Computed values

Ti₃Cu₂Pd [P4/mmm, #123]
functional: DFT (PBEsol)
wavenumber of the lowest-lying optical phonon at the Brillouin zone centre (negative if imaginary): 85.66 1/cm

Al6PAs5 [C222], -1.5% biaxial strain in the (001) plane
functional: r2SCAN meta-GGA
lattice parameter a: 5.557 angstrom
unit cell dimension b: 16.67 angstrom
c lattice constant: 5.721 angstrom
density: 3.556 g cm⁻³
avg. NN distance r_NN: 2.414 angstrom
shortest Al–neighbor distance in the first coordination shell: 2.378 angstrom